Task: estimate the MACE-MPA-0 (machine-learned potential) result for Ge replacing Co in fluorite-type cobalt disilicide (1 in 8).
Answer: substitution energy 3.55 eV

Task: estimate the DFT (r2SCAN) result for Pb replacing Pd in TaPd (P4/nmm, #129) (1 in 16).
Answer: lattice constant a 3.309 Å, lattice constant c 6.090 Å, mean distance from the doped site to its 14 nearest neighbours 3.022 Å and change in volume per atom 1.708 %